Relaxed structures from a DFT study of these cases:
- a Si vacancy with added 4 H near the interface of Si3N4 on Si(001)
- a Si vacancy near the interface of Si3N4 on Si(001)

They can include metastable forms and reference structures, such as a clean host or a free molecule. Learned potentials proposed many of the starting structures, and made any amorphous part.

A periodic cell (H22N72Si162), relaxed in r2SCAN:
256
Lattice="11.5491 0 0 0 11.5491 0 0.5542 0.4135 28.1478" pbc="T T T"
N 6.868 3.532 0.03
Si 6.569 8.952 0.049
N 11.405 5.028 0.098
N 6.561 10.64 0.121
H 0.122 5.987 0.29
N 4.045 3.93 0.473
N 4.164 0.221 0.576
Si 9.72 0.458 0.802
Si 9.926 4.561 0.986
Si 9.723 8.469 0.977
Si 2.487 3.457 1.153
Si 5.65 3.797 1.22
Si 2.556 11.516 1.241
Si 2.821 7.723 1.326
Si 5.654 11.415 1.416
Si 5.217 7.832 1.547
Si 9.973 2.369 2.22
Si 2.132 5.663 2.346
Si 9.774 6.392 2.381
Si 5.892 5.808 2.511
Si 9.637 10.207 2.487
Si 6.001 1.916 2.581
Si 2.17 9.634 2.575
Si 2.273 1.801 2.709
Si 5.724 9.677 2.93
Si 8.043 2.16 3.728
Si 0.191 6.055 3.703
Si 0.207 2.146 3.789
Si 7.879 6.05 3.776
Si 0.107 9.883 3.767
Si 3.973 5.771 3.889
Si 7.831 9.847 3.955
Si 4.152 1.928 4.056
Si 3.846 9.733 4.219
Si 0.191 4.106 5.109
Si 7.936 4.077 5.119
Si 0.175 7.926 5.141
Si 0.172 0.222 5.194
Si 7.9 0.268 5.228
Si 7.859 7.886 5.244
Si 4.053 3.924 5.301
Si 3.955 7.7 5.317
Si 4.011 0.119 5.493
Si 9.838 4.055 6.515
Si 9.818 0.176 6.599
Si 2.07 4.027 6.563
Si 6.025 4.028 6.559
Si 2.028 7.846 6.614
Si 5.935 7.839 6.598
Si 9.819 7.859 6.551
Si 2.019 0.2 6.688
Si 6.018 0.183 6.683
Si 9.821 2.146 7.914
Si 9.828 5.947 7.93
Si 9.814 9.768 7.949
Si 2.047 2.149 7.986
Si 5.982 2.143 7.978
Si 2.064 5.93 7.956
Si 5.973 5.93 7.952
Si 2.075 9.767 7.976
Si 5.976 9.756 7.973
Si 4.015 2.148 9.296
Si 7.917 2.142 9.309
Si 11.694 2.145 9.348
Si 7.898 5.947 9.29
Si 11.725 5.93 9.336
Si 4.017 5.954 9.284
Si 7.891 9.741 9.333
Si 4.025 9.775 9.308
Si 11.723 9.744 9.351
Si 4.024 0.182 10.603
Si 7.893 0.18 10.604
Si 11.724 0.172 10.63
Si 4.011 4.067 10.676
Si 7.886 4.068 10.688
Si 11.73 4.056 10.738
Si 4.026 7.844 10.695
Si 7.881 7.813 10.716
Si 11.742 7.816 10.744
Si 5.957 0.216 11.933
Si 2.109 0.197 11.966
Si 5.934 4.077 12.026
Si 9.803 11.668 11.966
Si 2.126 4.066 12.096
Si 9.796 4.074 12.063
Si 2.134 7.84 12.123
Si 5.94 7.827 12.081
Si 9.8 7.78 12.085
Si 9.792 2.073 13.246
Si 5.875 2.132 13.312
Si 9.798 9.742 13.343
Si 5.98 9.852 13.277
Si 2.172 2.094 13.363
Si 2.116 9.856 13.352
Si 5.903 5.909 13.527
Si 2.154 5.926 13.585
Si 9.794 5.915 13.566
Si 7.852 2.013 14.524
Si 11.72 2.037 14.555
Si 4.086 10.066 14.61
Si 7.873 9.733 14.676
Si 11.716 9.743 14.692
Si 4.043 2.118 14.82
Si 7.815 5.846 14.91
Si 11.753 5.934 14.945
Si 4.056 5.932 15.075
Si 4.141 8.205 15.944
Si 7.874 11.715 15.927
Si 11.541 11.718 15.93
Si 7.853 3.74 16.068
Si 11.668 3.811 16.061
Si 3.989 0.258 16.205
Si 7.77 7.858 16.151
Si 11.84 7.949 16.238
Si 4.026 3.829 16.515
H 1.299 11.753 16.642
H 9.626 9.779 17.13
Si 9.688 0.695 17.287
Si 9.778 3.165 17.289
Si 9.746 8.289 17.304
Si 6.034 11.692 17.338
Si 2.38 8.544 17.383
Si 5.899 8.52 17.462
Si 6.165 3.208 17.644
Si 1.82 3.575 17.654
H 1.395 1.161 17.786
H 2.635 10.84 17.803
N 6.093 10.124 18.158
N 2.224 10.037 18.299
N 6.286 1.545 18.444
N 1.651 1.807 18.555
N 2.732 7.321 18.567
H 2.622 1.525 18.737
N 5.636 7.362 18.74
H 6.372 6.665 18.819
N 9.797 4.007 18.884
N 6.64 4.331 18.949
H 6.844 10.091 18.857
N 1.303 4.614 18.969
H 11.551 7.189 18.972
Si 4.169 6.803 19.414
N 11.161 9.909 19.425
Si 9.942 11.151 19.386
N 4.003 5.071 19.463
Si 1.338 7.311 19.589
Si 9.853 8.712 19.607
Si 8.213 4.074 19.677
Si 11.309 4.279 19.773
Si 1.29 10.13 19.752
N 8.776 10.077 20.116
Si 0.719 1.376 20.176
Si 6.419 1.675 20.202
Si 5.363 4.283 20.194
N 10.638 0.88 20.252
Si 2.46 4.91 20.309
H 10 1.653 20.426
N 7.819 2.623 20.622
N 1.618 8.728 20.583
N 5.092 2.682 20.687
N 0.507 2.962 20.685
N 1.623 11.551 20.774
N 1.735 6.335 20.888
H 4.015 10.244 20.865
N 9.314 7.769 20.986
H 6.157 8.686 21.003
N 8.386 5.057 21.091
N 4.161 7.158 21.192
N 10.941 5.088 21.285
N 6.002 0.557 21.505
H 6.523 5.763 21.61
Si 2.591 7.731 21.552
Si 8.369 9.222 21.593
N 5.781 5.076 21.676
Si 9.584 6.164 21.69
N 6.642 9.221 21.724
N 3.094 4.363 21.836
N 4 10.388 21.878
Si 8.293 3.596 22.001
Si 11.246 3.525 22.075
Si 4.894 1.788 22.157
Si 4.293 5.696 22.226
Si 2.671 11.464 22.238
Si 5.717 10.567 22.288
N 3.174 1.569 22.371
N 9.787 2.791 22.384
H 11.61 8.734 22.463
H 11.038 11.537 22.805
Si 2.511 3.101 22.859
N 11.321 7.97 23.064
N 2.429 8.076 23.139
N 0.823 3.042 23.23
N 8.979 9.545 23.227
N 9.284 6.426 23.422
N 7.993 3.812 23.715
N 5.447 2.03 23.815
Si 9.828 8.09 23.834
N 2.105 10.833 23.807
N 10.902 11.524 23.815
N 8.23 0.945 23.854
Si 9.107 2.418 23.907
N 4.225 5.941 23.928
Si 1.116 7.428 23.947
N 6.064 10.817 24
N 1.362 5.785 24.11
H 4.449 7.923 24.243
Si 9.236 11.081 24.179
Si 2.681 9.243 24.337
Si 6.596 0.878 24.442
N 3.088 3.523 24.393
Si 8.393 5.331 24.485
H 0.603 5.279 24.559
N 4.317 8.82 24.701
Si 2.832 5.2 24.759
Si 0.808 11.537 24.78
Si 11.986 2.739 24.854
N 7.044 6.303 24.893
Si 5.5 5.637 25.03
N 10.279 2.51 25.077
Si 4.477 2.792 25.078
N 1.417 8.431 25.344
Si 5.573 9.767 25.291
N 1.303 1.482 25.537
N 10.105 8.397 25.559
N 5.248 4.134 25.801
N 11.95 4.078 25.916
N 8.816 10.836 25.854
N 9.12 4.89 26.014
N 6.585 1.007 26.186
N 11.897 10.713 26.152
N 3.935 1.725 26.318
Si 10.306 3.723 26.257
N 6.992 8.839 26.284
Si 11.671 9.035 26.272
Si 8.827 9.225 26.359
N 2.82 5.334 26.498
Si 6.773 7.077 26.452
N 4.757 10.578 26.52
N 5.199 6.516 26.581
Si 2.316 1.713 26.946
Si 5.047 0.63 27.005
H 4.056 10.031 27.002
Si 8.01 11.938 27.032
Si 4.449 5.058 27.082
Si 1.422 4.571 27.171
H 10.25 3.253 27.638
Si 8.591 5.086 27.686
N 7.799 6.586 27.694
Si 12.006 11.076 27.832
N 9.044 1.326 27.899
N 2.065 3.176 27.944
H 2.995 8.321 28.042
N 11.611 9.247 28.036
N 2.047 11.879 27.997
H 7.761 2.978 28.122
H 8.391 7.315 28.081
N 8.85 9.004 28.068

A periodic cell (H22N72Si162), relaxed in r2SCAN:
256
Lattice="11.5491 0 0 0 11.5491 0 0.5542 0.4135 28.1478" pbc="T T T"
N 6.864 3.535 0.029
Si 6.564 8.955 0.045
N 11.402 5.031 0.102
N 6.558 10.643 0.124
H 0.113 5.993 0.284
N 4.04 3.931 0.473
N 4.159 0.225 0.578
Si 9.716 0.463 0.797
Si 9.921 4.565 0.984
Si 9.719 8.474 0.972
Si 2.482 3.457 1.151
Si 5.644 3.798 1.216
Si 2.55 11.517 1.238
Si 2.817 7.721 1.322
Si 5.648 11.416 1.415
Si 5.212 7.833 1.543
Si 9.969 2.372 2.217
Si 2.127 5.661 2.342
Si 9.771 6.396 2.379
Si 5.887 5.809 2.507
Si 9.634 10.21 2.483
Si 5.997 1.916 2.577
Si 2.165 9.633 2.57
Si 2.268 1.8 2.706
Si 5.718 9.676 2.928
Si 8.04 2.159 3.723
Si 0.188 6.055 3.699
Si 0.203 2.145 3.785
Si 7.875 6.049 3.77
Si 0.103 9.881 3.762
Si 3.968 5.769 3.885
Si 7.827 9.846 3.949
Si 4.148 1.926 4.052
Si 3.84 9.731 4.214
Si 0.187 4.105 5.104
Si 7.932 4.076 5.112
Si 0.173 7.925 5.136
Si 0.169 0.219 5.188
Si 7.896 0.266 5.222
Si 7.855 7.885 5.238
Si 4.049 3.923 5.296
Si 3.95 7.698 5.312
Si 4.006 0.117 5.488
Si 9.834 4.051 6.507
Si 9.816 7.856 6.544
Si 9.814 0.172 6.592
Si 2.067 4.025 6.558
Si 6.022 4.026 6.553
Si 2.025 7.844 6.609
Si 5.931 7.837 6.591
Si 2.016 0.197 6.683
Si 6.014 0.179 6.676
Si 9.818 2.142 7.906
Si 5.968 5.929 7.945
Si 9.824 5.943 7.919
Si 9.812 9.763 7.943
Si 2.043 2.146 7.98
Si 5.979 2.139 7.97
Si 2.06 5.927 7.95
Si 2.071 9.763 7.971
Si 5.974 9.752 7.967
Si 4.013 2.145 9.288
Si 7.914 2.136 9.299
Si 11.69 2.14 9.341
Si 7.896 5.944 9.28
Si 11.719 5.923 9.326
Si 4.013 5.951 9.277
Si 7.889 9.734 9.327
Si 11.72 9.739 9.346
Si 4.023 9.769 9.301
Si 4.023 0.177 10.593
Si 7.897 0.174 10.595
Si 11.719 0.167 10.623
Si 4.006 4.062 10.669
Si 7.886 4.063 10.673
Si 11.722 4.052 10.729
Si 4.021 7.84 10.691
Si 7.885 7.806 10.71
Si 11.734 7.806 10.734
Si 5.958 0.21 11.919
Si 2.108 0.193 11.954
Si 5.937 4.08 12.009
Si 9.802 11.664 11.964
Si 2.119 4.065 12.085
Si 9.788 4.072 12.053
Si 2.122 7.819 12.113
Si 5.942 7.806 12.07
Si 9.799 7.774 12.086
Si 9.793 2.073 13.237
Si 2.151 2.09 13.35
Si 5.904 2.133 13.288
Si 9.807 9.74 13.344
Si 2.078 9.843 13.326
Si 6.014 9.836 13.251
Si 5.9 5.895 13.532
Si 2.143 5.914 13.586
Si 9.792 5.905 13.561
Si 7.861 2.016 14.53
Si 4.082 9.941 14.528
Si 11.708 2.057 14.559
Si 7.884 9.72 14.68
Si 11.712 9.752 14.717
Si 4.054 2.204 14.762
Si 7.817 5.836 14.91
Si 11.743 5.906 14.943
Si 4.048 5.892 15.078
Si 7.912 11.71 15.922
Si 11.523 11.748 15.938
Si 4.239 0.234 15.978
Si 4.15 8.157 15.957
Si 7.863 3.738 16.079
Si 11.704 3.807 16.092
Si 7.786 7.848 16.154
Si 11.834 7.921 16.223
Si 3.998 3.814 16.562
H 1.216 0.345 16.714
H 3.044 0.309 16.836
H 9.645 9.779 17.112
Si 9.691 0.709 17.319
Si 9.791 3.177 17.296
Si 9.756 8.293 17.316
Si 2.369 8.503 17.37
Si 6.119 11.674 17.381
Si 5.916 8.497 17.468
Si 6.168 3.208 17.646
H 1.919 10.75 17.596
Si 1.8 3.45 17.75
N 2.148 10.007 18.25
N 6.108 10.104 18.173
H 2.294 1.193 18.252
N 6.295 1.533 18.455
N 1.687 1.907 18.638
N 2.752 7.326 18.57
N 5.643 7.341 18.739
H 6.382 6.648 18.829
N 9.791 4.022 18.884
H 6.824 10.056 18.908
N 6.634 4.324 18.951
N 1.284 4.642 18.954
H 11.571 7.221 18.96
Si 4.175 6.787 19.42
Si 9.962 11.186 19.438
N 3.996 5.059 19.463
N 11.149 9.917 19.459
Si 1.352 7.309 19.59
Si 9.838 8.74 19.62
Si 8.212 4.076 19.681
Si 11.308 4.299 19.78
Si 1.281 10.128 19.765
Si 0.813 1.433 20.094
N 8.769 10.11 20.138
Si 6.424 1.673 20.222
Si 5.354 4.273 20.199
N 10.704 0.911 20.253
Si 2.44 4.89 20.306
H 10.073 1.682 20.445
N 7.82 2.627 20.627
N 1.658 8.73 20.57
N 5.098 2.676 20.695
N 0.499 2.995 20.693
N 1.638 11.547 20.754
N 1.743 6.334 20.888
H 4.02 10.244 20.873
N 9.295 7.783 20.987
N 8.373 5.066 21.092
H 6.133 8.642 21.065
N 4.171 7.152 21.194
N 10.927 5.112 21.292
N 6.003 0.554 21.516
H 6.516 5.757 21.61
Si 2.602 7.729 21.554
Si 8.359 9.233 21.604
N 5.777 5.068 21.679
Si 9.572 6.176 21.689
N 6.633 9.219 21.739
N 3.09 4.36 21.838
N 3.999 10.386 21.885
Si 8.286 3.606 22.005
Si 11.238 3.537 22.075
Si 4.883 1.785 22.16
Si 4.287 5.685 22.227
Si 2.66 11.465 22.217
Si 5.709 10.567 22.298
N 3.166 1.568 22.376
N 9.778 2.805 22.392
H 11.606 8.762 22.485
H 11.024 11.588 22.802
Si 2.5 3.099 22.858
N 11.316 7.981 23.062
N 2.428 8.076 23.139
N 0.813 3.051 23.235
N 8.973 9.554 23.236
N 9.275 6.438 23.423
N 7.982 3.822 23.72
N 5.44 2.033 23.818
Si 9.823 8.098 23.835
N 2.096 10.835 23.799
N 10.895 11.539 23.813
N 8.224 0.953 23.859
Si 9.099 2.428 23.911
N 4.219 5.941 23.929
Si 1.112 7.432 23.944
N 6.059 10.822 24.008
N 1.355 5.789 24.109
H 4.442 7.926 24.249
Si 9.233 11.092 24.181
Si 2.675 9.25 24.331
Si 6.59 0.883 24.445
N 3.079 3.524 24.393
Si 8.387 5.341 24.486
H 0.594 5.28 24.552
N 4.31 8.824 24.705
Si 2.824 5.201 24.757
Si 0.804 11.542 24.772
Si 11.977 2.742 24.855
N 7.037 6.309 24.896
Si 5.494 5.64 25.031
N 10.268 2.516 25.084
Si 4.47 2.795 25.076
N 1.412 8.434 25.34
Si 5.566 9.772 25.295
N 1.295 1.486 25.537
N 10.101 8.401 25.56
N 5.242 4.137 25.802
N 11.943 4.082 25.918
N 8.814 10.843 25.858
N 9.117 4.902 26.015
N 11.892 10.716 26.146
N 6.579 1.011 26.19
N 3.928 1.729 26.32
Si 10.3 3.732 26.258
N 6.987 8.844 26.288
Si 11.667 9.039 26.267
Si 8.824 9.23 26.358
N 2.814 5.337 26.498
Si 6.766 7.08 26.454
N 4.754 10.58 26.528
N 5.191 6.519 26.583
Si 2.309 1.716 26.943
Si 5.041 0.635 27.005
H 4.042 10.038 27
Si 8.005 11.943 27.033
Si 4.442 5.061 27.081
Si 1.417 4.574 27.17
H 10.241 3.265 27.64
Si 8.585 5.093 27.686
N 7.789 6.59 27.699
Si 12.001 11.079 27.824
N 9.036 1.333 27.903
N 2.058 3.179 27.945
H 2.989 8.318 28.039
N 11.607 9.252 28.033
N 2.041 11.882 27.996
H 7.76 2.981 28.119
H 8.386 7.319 28.078
N 8.846 9.007 28.068

A periodic cell (H22N72Si162), relaxed in r2SCAN:
256
Lattice="11.5491 0 0 0 11.5491 0 0.5542 0.4135 28.1478" pbc="T T T"
N 6.87 3.532 0.027
Si 6.57 8.951 0.044
N 11.407 5.029 0.1
N 6.565 10.639 0.123
H 0.116 5.992 0.281
N 4.045 3.93 0.47
N 4.164 0.221 0.576
Si 9.722 0.46 0.795
Si 9.926 4.561 0.982
Si 9.726 8.471 0.969
Si 2.487 3.455 1.148
Si 5.65 3.795 1.214
Si 2.556 11.514 1.236
Si 2.821 7.719 1.319
Si 5.654 11.412 1.413
Si 5.217 7.83 1.54
Si 9.973 2.368 2.214
Si 2.132 5.659 2.339
Si 9.775 6.393 2.376
Si 5.891 5.805 2.505
Si 9.638 10.207 2.48
Si 6 1.913 2.574
Si 2.17 9.63 2.568
Si 2.273 1.798 2.703
Si 5.722 9.672 2.926
Si 8.043 2.155 3.719
Si 0.192 6.051 3.695
Si 0.207 2.141 3.781
Si 7.878 6.046 3.767
Si 0.107 9.878 3.758
Si 3.972 5.766 3.882
Si 7.831 9.843 3.946
Si 4.152 1.922 4.05
Si 3.844 9.726 4.213
Si 0.19 4.1 5.098
Si 7.934 4.072 5.107
Si 0.175 7.921 5.132
Si 0.171 0.216 5.184
Si 7.898 0.263 5.219
Si 7.857 7.882 5.235
Si 4.051 3.919 5.293
Si 3.954 7.693 5.312
Si 4.009 0.113 5.486
Si 6.024 4.021 6.55
Si 9.836 4.046 6.5
Si 9.817 7.852 6.539
Si 9.816 0.169 6.588
Si 2.067 4.02 6.553
Si 2.025 7.839 6.605
Si 5.934 7.831 6.591
Si 2.017 0.193 6.679
Si 6.016 0.176 6.675
Si 9.82 2.139 7.901
Si 2.056 5.921 7.946
Si 5.971 5.921 7.944
Si 9.823 5.936 7.91
Si 9.813 9.759 7.938
Si 2.042 2.142 7.976
Si 5.98 2.135 7.969
Si 5.975 9.748 7.965
Si 2.07 9.759 7.967
Si 4.011 2.141 9.284
Si 7.917 2.134 9.297
Si 11.69 2.136 9.339
Si 4.01 5.944 9.268
Si 7.902 5.932 9.278
Si 11.712 5.918 9.319
Si 7.891 9.73 9.323
Si 11.719 9.735 9.343
Si 4.021 9.765 9.296
Si 4.018 0.173 10.588
Si 7.901 0.172 10.589
Si 11.719 0.163 10.621
Si 11.717 4.049 10.725
Si 3.999 4.06 10.663
Si 7.89 4.054 10.68
Si 4.014 7.832 10.681
Si 7.886 7.798 10.7
Si 11.726 7.8 10.727
Si 5.959 0.207 11.904
Si 2.105 0.187 11.955
Si 5.929 4.075 12.003
Si 5.938 7.796 12.049
Si 9.802 11.66 11.966
Si 2.111 4.068 12.079
Si 9.794 4.058 12.067
Si 2.114 7.808 12.101
Si 9.794 7.771 12.085
Si 6.008 9.824 13.22
Si 2.147 2.095 13.341
Si 5.886 2.126 13.275
Si 9.812 2.055 13.259
Si 9.81 9.737 13.346
Si 2.078 9.825 13.315
Si 5.898 5.895 13.519
Si 2.145 5.913 13.589
Si 9.799 5.903 13.562
Si 7.844 2.042 14.505
Si 4.091 9.96 14.504
Si 11.73 2.029 14.597
Si 7.865 9.7 14.658
Si 11.715 9.755 14.718
Si 4.048 2.175 14.76
Si 7.814 5.836 14.895
Si 11.748 5.912 14.954
Si 4.06 5.9 15.076
Si 4.152 8.181 15.948
Si 7.82 11.712 15.856
Si 3.554 11.766 15.89
Si 11.464 11.721 15.98
Si 7.862 3.747 16.073
Si 11.705 3.805 16.094
Si 7.789 7.839 16.145
Si 11.843 7.938 16.234
Si 3.999 3.802 16.552
H 1.016 11.756 16.944
H 9.618 9.779 17.099
H 4.658 11.738 17.073
Si 9.585 0.702 17.29
Si 9.783 3.171 17.289
Si 9.755 8.296 17.307
Si 2.388 8.526 17.382
Si 5.927 8.485 17.462
Si 6.21 11.661 17.48
Si 6.175 3.217 17.646
Si 1.808 3.459 17.741
H 2.398 10.823 17.693
H 2.235 1.194 18.142
N 6.166 10.083 18.2
N 2.266 10.015 18.304
N 6.339 1.532 18.483
N 1.704 1.917 18.62
N 2.739 7.309 18.559
N 5.636 7.333 18.729
H 6.374 6.641 18.83
N 9.794 4.014 18.881
N 6.641 4.324 18.955
N 1.288 4.641 18.952
H 11.551 7.193 18.963
H 6.828 10.002 18.982
Si 4.165 6.784 19.412
N 11.171 9.922 19.396
Si 9.968 11.183 19.394
N 3.999 5.054 19.462
Si 1.339 7.293 19.58
Si 9.861 8.739 19.61
Si 8.22 4.079 19.683
Si 11.315 4.292 19.774
Si 1.3 10.136 19.75
Si 0.829 1.433 20.069
N 8.8 10.109 20.139
N 10.717 0.918 20.184
Si 6.444 1.683 20.25
Si 5.359 4.276 20.202
Si 2.443 4.885 20.305
H 10.086 1.689 20.377
N 7.836 2.633 20.635
N 1.621 8.719 20.562
N 5.111 2.679 20.703
N 0.513 2.988 20.687
N 1.641 11.55 20.753
N 1.743 6.327 20.884
H 4.026 10.24 20.867
N 9.317 7.784 20.981
N 8.383 5.07 21.093
H 6.139 8.627 21.078
N 4.165 7.158 21.184
N 10.935 5.102 21.287
N 6.015 0.556 21.526
Si 2.591 7.73 21.541
H 6.523 5.764 21.609
Si 8.378 9.233 21.598
N 5.779 5.08 21.677
Si 9.588 6.176 21.687
N 6.649 9.225 21.727
N 3.098 4.362 21.837
N 4.007 10.389 21.878
Si 8.305 3.61 22.008
Si 11.251 3.528 22.07
Si 4.89 1.786 22.167
Si 4.288 5.694 22.223
Si 2.667 11.467 22.211
Si 5.718 10.565 22.298
N 3.175 1.569 22.376
N 9.791 2.799 22.392
H 11.612 8.746 22.468
H 11.035 11.576 22.801
Si 2.509 3.1 22.857
N 11.322 7.976 23.059
N 2.431 8.079 23.128
N 0.823 3.048 23.233
N 8.983 9.552 23.233
N 9.282 6.437 23.42
N 7.994 3.82 23.719
N 5.448 2.032 23.822
Si 9.831 8.096 23.834
N 2.104 10.836 23.793
N 10.903 11.537 23.811
N 8.231 0.951 23.859
Si 9.109 2.424 23.911
N 4.224 5.945 23.927
Si 1.119 7.431 23.939
N 6.066 10.819 24.007
N 1.363 5.788 24.106
H 4.446 7.921 24.248
Si 9.241 11.09 24.18
Si 2.681 9.251 24.323
Si 6.597 0.881 24.446
N 3.088 3.525 24.393
H 0.601 5.28 24.547
Si 8.395 5.34 24.485
N 4.316 8.823 24.697
Si 2.831 5.201 24.756
Si 0.813 11.541 24.769
Si 11.985 2.741 24.853
N 7.044 6.307 24.894
Si 5.5 5.64 25.028
N 10.278 2.513 25.084
Si 4.477 2.795 25.078
N 1.421 8.434 25.335
Si 5.571 9.768 25.293
N 1.304 1.484 25.535
N 10.109 8.399 25.558
N 5.249 4.138 25.801
N 11.951 4.082 25.915
N 8.821 10.84 25.856
N 9.124 4.9 26.014
N 11.9 10.715 26.143
N 6.586 1.008 26.19
N 3.935 1.728 26.32
Si 10.308 3.73 26.257
N 6.993 8.842 26.286
Si 11.676 9.037 26.264
Si 8.831 9.227 26.356
N 2.82 5.337 26.497
Si 6.773 7.079 26.452
N 4.758 10.577 26.525
N 5.198 6.52 26.58
Si 2.316 1.715 26.942
Si 5.047 0.631 27.004
H 4.045 10.036 26.996
Si 8.011 11.939 27.032
Si 4.448 5.062 27.079
Si 1.423 4.574 27.169
H 10.25 3.262 27.639
Si 8.591 5.089 27.684
N 7.795 6.587 27.698
Si 12.007 11.077 27.822
N 9.042 1.331 27.901
N 2.064 3.178 27.942
H 2.994 8.316 28.036
N 11.614 9.25 28.029
N 2.047 11.88 27.994
H 7.765 2.978 28.118
H 8.392 7.316 28.078
N 8.853 9.003 28.065
